First-principles data

| Compound | Symmetry | System | Functional | Result |
|---|---|---|---|---|
| BaMg$_9$Al$_3$ | P$\bar{1}$ | neutral Al vacancy ($\mathrm{V_{Al}}$) (next to 2 Al and 8 Mg), 26-site supercell | DFT (r2SCAN) | density of states within about 0.4 eV of the Fermi energy 0.389 states/eV per atom |
| Ti$_3$RuPd$_4$ | P4/mmm | - | DFT (r2SCAN) | cell parameter a 3.180 Å; cell length c 11.89 Å; ρ 9.262 g/cm^3; mean nearest-neighbour distance 2.637 Å; minimum nearest-neighbour distance 2.611 Å |
| K$_3$WS$_4$ | I$\bar{4}$3m | neutral K vacancy ($\mathrm{V_{K}}$), 32-atom supercell, referenced to the pure elements | DFT (r2SCAN) | E$_{form}$ 1.09 eV |
| Ru$_2$Al$_3$ | I4/mmm | Bi-for-Ru substitution ($\mathrm{Bi_{Ru}}$), substituted fraction x = 1/10 | r²SCAN-L | ΔE$_{sub}$ 4.50 eV |